Simulation summary

In2O3 (amorphous), O atom (bonded to 4 In at 2.15 to 2.28 Å), non-defective cell, melt-quench realization 4 / HSE06 on r²SCAN geometries (remark: such values missed their lab check; a learned potential made the glass) / electric quadrupole coupling constant C_Q of the O-17 nucleus: 2.07 MHz
wurtzite GaN doped with 4.17% B on the cation sites, (0001) film, +1% epitaxial strain, one Ga46B2N48 SQS supercell / DFT (r2SCAN) (remark: the same calculation in HSE06 missed its lab check) / computed Eg (counting any defect levels): 2.38 eV
an isolated pair of neutral K and Sn atoms, lowest electronic state found, the interaction energy over the bare nuclei's repulsion / scalar-relativistic r²SCAN (remark: not checked against measurements) / V(r)/[Z₁Z₂e²/(4πε₀r)] at a separation of 0.6 Å: 0.0435 / V(r)/[Z₁Z₂e²/(4πε₀r)] at a separation of 0.7 Å: 0.0299 / V(r)/[Z₁Z₂e²/(4πε₀r)] at a separation of 0.8 Å: 0.0210 / V(r)/[Z₁Z₂e²/(4πε₀r)] at a separation of 0.9 Å: 0.0154 / V(r)/[Z₁Z₂e²/(4πε₀r)] at a separation of 1 Å: 0.0115 / V(r)/[Z₁Z₂e²/(4πε₀r)] at a separation of 1.1 Å: 0.00871
single Sr atom on freestanding 1H-phase TaS2 monolayer with two S vacancies on opposite faces at nearest sites, saddle-point geometry for through-sheet diffusion / rev-vdW-DF2 / energy cost of deforming the sheet: 3.35 eV
a 6-atom Pt cluster on bare TiN(111), ending in Ti, lowest form found, unreacted with the surface / DFT-PBEsol (remark: the same calculation in r2SCAN+rVV10 missed its lab check; includes a change of the slab's own moment; a larger cell may hold a lower, longer shape; the slab's magnetism may be an artefact) / island binding energy per atom with respect to well-separated adatoms (> 0 if bound): 0.15 eV / E_detach (one atom to an isolated adatom): 0.22 eV
gas-phase oxidative addition Ir(MeCp) + NH3 → IrH(MeCp)(NH2) / transition-state theory with Eckart tunneling on ωB97M-V//ωB97X-D3(BJ) (remark: this method missed its lab check on rates; in ωB97M-V at 300 °C it's limited by collisions, so only an upper bound; needs a change of spin, so may be far slower; overstated, as the saddle lies below the reactants; may be far slower at low pressure; strong spin-orbit coupling is left out) / log10 k (k in cm³ molecule⁻¹ s⁻¹, 100 °C, triplet path, high-pressure limit): -9.3 / log10 k (k in cm³ molecule⁻¹ s⁻¹, 200 °C, triplet path, high-pressure limit): -9.2 / log10 k (k in cm³ molecule⁻¹ s⁻¹, 300 °C, triplet path, high-pressure limit): -9.2 / log10 k (k in cm³ molecule⁻¹ s⁻¹, 400 °C, triplet path, high-pressure limit): -9.2
calcium interstitial in amorphous Si4O5N2, charge: 0, configurational average over supercells / PBEsol on r²SCAN geometries (remark: not checked against measurements; a learned potential made the glass; a lower path may be missing) / migration energy barrier to a distance of 10 Å, referenced to the lowest site: 2.50 eV
amorphous mixed oxide of indium, gallium and zinc in the atomic proportions 1:3:6, Zn atom (bonded to 3 O; 3.34 Å from the defect) at an O vacancy holding one H (charge -1; as H on metal; the missing O was bonded to 1 Ga and 2 Zn; nearest metals Ga at 1.5 Å, Zn at 1.7 Å, Zn at 1.8 Å, Zn at 2.7 Å and Ga at 3.3 Å) / HSE06 on r²SCAN geometries (remark: such values missed their lab check; a learned potential made the glass; metals trap two of the electrons, and in HSE06 such forms are almost never as stable as charge +1) / QCC C_Q for Zn-67: 56.9 MHz
bare Mo(110) surface, reaction MoCl5 → MoCl4* + Cl* at a full inhibitor layer of diethyl sulfide (bound by Et2S → C2H5S* + C2H5*; 2.6 per nm²), less one molecule per cell,, 1.54 nm² supercell, gas pressure 10 Pa / transition-state theory on optB88-vdW//r²SCAN+rVV10 (remark: not checked against measurements; an unconfirmed saddle; its electronic state is in doubt; the inhibitors move aside, over an unknown barrier; the reference layer relaxed to a lower form; with estimated vibrations) / base-10 logarithm of the reverse rate coefficient in s⁻¹ at 400 °C: 10.7
reaction SiCH3* + H* → CH4* + Si* on Si-terminated tetragonal MoSi2(112) precovered with 14.5 O per nm², in-plane cell area 1.24 nm² / rev-vdW-DF2 (remark: the layer has a lower arrangement that the search missed; the surface itself rearranges; the layer rearranges into a higher form than its reference, and a lower one may exist; may include a further rebuilding of the surface) / carbon-silicon distance in the activated complex (bond being broken): 2.25 angstrom / transition-state C–H distance for the bond being formed: 1.35 angstrom / abs(ν_imag) at the TS, rigid slab: 1177 cm^-1 / net atomic Bader charges summed over the adsorbate in the transition state: 0.16 e / E_ZPE(TS) − E_ZPE(IS): -0.12 eV
Hf_Nb in NbSi2(10-12) (Si-terminated, site depth 1.2 Å) / rev-vdW-DF2 / perpendicular height of hafnium measured from the outermost atoms of the clean surface: -1.01 angstrom / shift of Hf from its lattice site: 0.17 angstrom / shortest Hf–Si distance: 2.67 angstrom / shortest Hf–Nb distance: 3.22 angstrom / net charge on hafnium (Bader partitioning): 1.25 e / maximum displacement of the host atoms: 0.17 angstrom
Al–acac bond scission (Al(acac)I2* → AlI2* + acac*) over Al/Ni-terminated NiAl(110), acac: acetylacetonate / harmonic transition-state theory on RPBE//rev-vdW-DF2 (remark: the path may rise further; only an estimate, as no saddle converged; further bonds break past the saddle; the reactant is unbound in this method, so this means little) / log10 of the forward rate constant in s⁻¹ at 200 °C: 8.4 / log10 of the forward rate constant in s⁻¹ at 300 °C: 9.2 / log10 of the forward rate constant in s⁻¹ at 400 °C: 9.8
gaseous AgBr⁺, doublet, cation of: silver monobromide / ωB97X-D3(BJ) / Hirshfeld charge of the silver atom: 0.71 e / Hirshfeld charge of the bromine atom: 0.29 e / Hirshfeld atomic spin population of silver: 0.04 / Hirshfeld atomic spin population of bromine: 0.96
freestanding (001)-oriented Hf0.5Zr0.5O2 thin film 12 cation layers thick, cut from the ferroelectric orthorhombic Pca2_1 phase, spontaneous polarization along c, Hf/Zr/Hf/Zr plane sequence, 2 H2O/26 Å² adsorbed on each face, 1 H⁺/26 Å² shifted from the + face to the − face / r²SCAN+rVV10 (remark: not checked against measurements; rough, as the bare film leaves this phase) / E_ads(H2O) per cell vs. the bare slab (negative = favourable): -7.557 eV
CH3CO adsorbed on Ru(0001) / rev-vdW-DF2 (remark: this method missed its lab check) / ΔE_form with CH4, H2O and H2 gases as the energy reference: 1.38 eV
CH3NCH2 adsorbed on Rh(111) / RPBE//rev-vdW-DF2 (remark: the same calculation in rev-vdW-DF2 missed its lab check) / energy of adsorption (negative = exothermic): -0.65 eV / ΔE_form with CH4, NH3 and H2 gases as the energy reference: 2.66 eV
Pca2₁ ZrO2 with In on 3.12% and Ta on 3.12% of the cation sites, zero pressure, single Zr30InTaO64 SQS realization, uniform (no nucleation or domain walls) switching through the tetragonal phase / DFT (LDA) (remark: not checked against measurements) / polarisation switching barrier: 39.2 meV per formula unit / reaction energy of polarization switching, E_final − E_initial, without dopant rearrangement: -0.6 meV per formula unit / spontaneous polarisation along c, taken as half the switched charge: 56.3 μC cm⁻²
hydrogen–antimony neutral-atom pair in isolation, energies in the center-of-mass system, collision at zero impact parameter, lowest state found / scalar-relativistic Hartree-Fock (remark: not checked against measurements) / distance of closest approach r0 at E = 1 eV: 1.279 angstrom / distance of closest approach r0 at E = 3 eV: 1.184 angstrom / distance of closest approach r0 at E = 10 eV: 1.007 angstrom / distance of closest approach r0 at E = 30 eV: 0.788 angstrom / distance of closest approach r0 at E = 100 eV: 0.536 angstrom / distance of closest approach r0 at E = 300 eV: 0.358 angstrom
CH2C(C)CH adsorbed on Al-terminated RuAl(100) precovered with 1.9 tmm per nm², 1.07 nm² cell, tmm: trimethylenemethane / rev-vdW-DF2 / net Bader charge of the adsorbate: -3.01 e / work function change upon adsorption, ΔΦ: 0.24 eV / highest unscaled harmonic adsorbate frequency ω_max: 3068 cm^-1
ScAl7N8 [Cm, #8], As(i) center, atomically ordered alloy, growth limit most favourable to defect formation, arsenic chemical potential of 0 eV measured from the element / r²SCAN with HSE06 band edges (remark: a lower state may be missing; the guest may have taken a host atom's site; not checked against measurements) / charge-state -3 formation energy (EF at the VB maximum): 20.45 eV
In [I4/mmm, #139], decohesion between adjacent (101) planes, body-centred tetragonal structure, cut between atomic planes 2.72 Å apart / DFT (r2SCAN) (remark: not checked against measurements; in r2SCAN the structure is unstable, or nearly so, even before it's strained) / relaxed work of separation W_sep in the 1×1 surface cell (both surfaces combined): 0.719 J/m² / unrelaxed cleavage energy (total for both faces): 0.719 J/m² / critical cleavage stress σc for rigid separation: 4.25 GPa / displacement jump at peak traction: 0.6 angstrom / unrelaxed work of separation per bond broken: 0.14 eV
initially bare anatase TiO2(101), after adsorbing 7.8 HF per nm², reaction HF(g) → HF(surface, split or whole), 1.16 nm² cell / HSE06//r²SCAN+rVV10 (remark: not checked against measurements; a rebuilt layer, which a real surface needn't reach) / integral reaction energy at this coverage, averaged from zero coverage: -1.04 eV / avg. reaction energy, initial coverage 5.2 nm⁻², final coverage as stated: -0.79 eV
gaseous SbFCl, name: chlorofluoroantimony / ωB97M-V without VV10//ωB97X-D3(BJ) (remark: not checked against measurements) / static isotropic electronic polarizability α_iso: 8.07 Å3
the gas-phase reaction [In(vinyl)3]2 → 2 In(vinyl)3 / a collision-limit estimate on ωB97M(2)//PBE0-D3(BJ) (remark: not checked against measurements) / log10 k∞ (s⁻¹), upper bound, 200 °C: 10.0 / log10 k∞ (s⁻¹), upper bound, 300 °C: 11.6 / log10 k∞ (s⁻¹), upper bound, 400 °C: 12.6
amorphous InGaZnO4 of low density (5.24 g/cm³), O atom (bonded to 1 In and 2 Ga; to 2 In and 2 Ga without the defect; 2.70 Å from the defect) at interstitial H (charge -1; as H on metal; nearest metals In at 1.9 Å, In at 2.1 Å, Ga at 3.1 Å, Ga at 3.1 Å and Zn at 3.4 Å) / DFT (r2SCAN) (remark: not checked against measurements; a learned potential made the glass; usually not the lowest form at this charge; without the cell's charged background, about 0.2 eV higher per unit of positive charge; with the core hole its sign may differ) / ΔEB(O 1s, initial state) with respect to the pristine-film O average: -0.07 eV / change in the atom's initial-state O 1s binding energy on introducing the defect: -0.47 eV
amorphous Al2O3 with a surface OH density of 7.2 nm⁻², surface O atom (bonded to H, and to Si of the adsorbate; donating an H bond to O; 1.2 Å below the adsorbate-free surface's top heavy atom) beside reacted SiH2 (turned into H3OSi (with OH from the slab, on Al)), adsorbed at a surface density of 0.90 × 10¹⁴ per cm² / PBEsol ΔSCF on r²SCAN+rVV10 geometries (remark: its lab check passed, but had no case like this; one small patch, and a learned potential made the glass; the surface is metastable, as it has a lower form; other products may be lower) / BE(O 1s) relative to E_vac of the surface prior to adsorption (single-line experimental calibration): 537.02 eV / O 1s core-level shift with respect to the substrate line: 0.98 eV
short-circuited Pt(001)/wurtzite Al0.67Sc0.33N(0001)/Pt(001) capacitor, 8 cation planes thick, ordered alloy with zigzag chains of the rarer cation, fcc Pt strained to fit the film, abrupt single-domain model, at the interface that the polarization points away from / r²SCAN+rVV10 (remark: not checked against measurements; the electrode is strained by up to 5.8%) / d_int (last cation plane of the film to first plane of the electrode): 2.47 angstrom / buckling of the interfacial electrode plane: 0.57 angstrom / Bader charge summed over the near half of the electrode, per interface area: 0.50 e/nm² / ⟨q_Bader⟩ of the film's outermost N atoms: -1.81 e / Δz_max of the film's N beyond its outermost cations: 0.63 angstrom
freestanding (010)-oriented HfO2 thin film 6 cation layers thick, cut from the ferroelectric orthorhombic Pca2_1 phase, polarization along c, chlorine substituted for oxygen 2:1 on both surfaces, 1 O replaced per surface per 26 Å² cell / r²SCAN+rVV10 (remark: not checked against measurements) / mean nearest-neighbor cation–anion distance in cation layer 1 from the surface (two-face average): 2.204 angstrom / mean nearest-neighbor cation–anion distance in cation layer 2 from the surface (two-face average): 2.132 angstrom / mean nearest-neighbor cation–anion distance in cation layer 3 from the surface (two-face average): 2.132 angstrom
InN [P6_3mc, #186], four-layer ABC-stacked (cubic) inclusion on (0001), for the pair of bounding faces / HSE06 on r²SCAN geometries / −eΔφ across the fault, going toward the cation face (φ = electrostatic potential): -0.455 eV
gas-phase dissociative electron attachment e⁻ + Mo(NtBu)2H2 → Mo(NtBu)H2 + NtBu⁻ / ωB97M-V//ωB97X-D3(BJ) (remark: not checked against measurements; the double hybrid and the other functionals disagree) / thermodynamic energy threshold E_thr at 0 K: 4.60 eV
an extra Rh atom in hydrogenated amorphous silicon carbonitride (SiCN:H) with 39% H, Fermi level at mid-gap / r²SCAN+rVV10 on r²SCAN geometries (remark: not checked against measurements; the glass is a bond-switching model; no lower charge was tried) / thermodynamically stable charge state: -1 e
gaseous H2Se, name: hydrogen selenide / ωB97X-D3(BJ) / ω_harm (mode 1 of 3, numbered by increasing wavenumber): 1084 cm^-1 / ω_harm (mode 2 of 3, numbered by increasing wavenumber): 2496 cm^-1 / ω_harm (mode 3 of 3, numbered by increasing wavenumber): 2507 cm^-1